Simulation summary

Y2Ni2Au in #127 by r2SCAN meta-GGA -> nearest neighbours (Ni–Ni) 2.36 Å, nearest neighbours (Y–Ni) 2.75 Å, nearest neighbours (Ni–Au) 2.86 Å